crystal, space group, case, method, result
hexagonal Co2Al5, "P6_3/mmc, hexagonal", "(10-10) surface, top layer 2 Al, then Al and, on the other side, top layer Al, then 2 Co", r²SCAN, mean surface energy 1.79 J/m²; mean tensile surface stress averaged over directions 2.5 N/m
tetragonal Ca5Au3, "I4/mcm, tetragonal", "(1 1 0) surface, top layer half a plane of Au, then 2 Ca and, on the other side, top layer half a plane of Au, then Ca4Au2", r²SCAN, mean surface energy 0.77 J/m²; mean tensile surface stress averaged over directions 0.3 N/m
monoclinic WAl4, "Cm, monoclinic", "(0 2 1) surface, top layer Al, then Al and WAl2 and, on the other side, top layer Al, then Al and Al", r²SCAN, mean surface energy 1.55 J/m²; mean tensile surface stress averaged over directions 1.7 N/m
orthorhombic Ho3Ru2Ge3, "Cmcm, orthorhombic", "(0 0 1) surface, top layer Ho, then Ru and, on the other side, top layer HoGe, then Ho", r²SCAN, mean surface energy 1.42 J/m²; mean tensile surface stress averaged over directions 1.1 N/m
tetragonal Cd3ZnTe4, "I-42m, tetragonal", "(1 1 0) surface, top layer CdZnTe2, then Te and, on the other side, top layer Te, then 2 Cd", r2SCAN+rVV10, mean surface energy 0.38 J/m²; mean tensile surface stress averaged over directions 0.3 N/m
HfFeSi2, Immm, "(010) surface, ending in Si over Hf2Fe3 and, on the other side, ending in HfSi4 over Si", r²SCAN, mean surface energy 2.16 J/m²; mean tensile surface stress averaged over directions 2.7 N/m
Mg2CdZnS4, I-42m, "(101) surface, ending in half a plane of S over Cd and, on the other side, ending in half a plane of S over Mg", r²SCAN, mean surface energy 0.77 J/m²; filled surface states above valence top 0.23 eV; mean tensile surface stress averaged over directions 0.2 N/m
cubic Pb7SnTe8, "Fm-3m, cubic", "(1 0 0) surface, top layer Pb3SnTe4, then Pb4Te4 and, on the other side, top layer Pb4Te4, then Pb3SnTe4", r2SCAN+rVV10, mean surface energy 0.34 J/m²; mean tensile surface stress averaged over directions 0.0 N/m
tetragonal Heusler Rh2FeSb, -, "(1 0 1) surface, top layer Sb, then Rh and, on the other side, top layer Rh, then Fe", r²SCAN, mean surface energy 1.55 J/m²; mean tensile surface stress averaged over directions 3.1 N/m
tetragonal La5Ir4Sn10, "P4/mbm, tetragonal", "(2 1 0) surface, top layer Sn (out of LaSn), then LaIrSn (out of LaIr2Sn2) and LaSn and, on the other side, top layer IrSn (out of LaIr2Sn2), then La (out of LaSn) and LaSn2", r²SCAN, mean surface energy 1.15 J/m²; mean tensile surface stress averaged over directions 0.6 N/m
orthorhombic Sr3Cu2O5, "Immm, orthorhombic", "(1 1 2) surface, top layer O, then Cu and, on the other side, top layer SrO, then SrO", r²SCAN, mean surface energy 1.15 J/m²; filled surface states above valence top 0.21 eV; empty surface states below conduction bottom 0.27 eV; mean tensile surface stress averaged over directions 0.4 N/m
tetragonal ZnAl2S4, "I-4, tetragonal", "(1 1 0) surface, top layer half a plane of AlS2, then ZnAlS2", r²SCAN, mean surface energy 0.81 J/m²; filled surface states above valence top 1.17 eV; empty surface states below conduction bottom 0.12 eV; mean tensile surface stress averaged over directions 0.0 N/m